| crystal | case | theory | remark | elastic constant C44 [GPa] | elastic constant C55 [GPa] | elastic constant C66 [GPa] |
|---|---|---|---|---|---|---|
| La,Ce-codoped polar orthorhombic (Pca2_1) ZrO2 with La on 12.5% and Ce on 6.25% of the cation sites and compensating vacancies on 3.12% of the O sites | stress-free, one quasi-random Zr26La4Ce2O62 cell, single domain, axis 1 the long one and 3 along the polarization as counted from fluorite | HSE | not checked against measurements; the polar phase is strongly distorted | 69 | 56 | 78 |